DFT results

With LDA, we obtain for Y3Co2Zn in P4/mmm, No. 123 a density of states within about 0.2 eV of the Fermi energy of 0.724 states/eV per atom, a highest spin magnetic moment among all atomic sites of 0.001 μB and a spin polarization near the Fermi level of -1.00 %.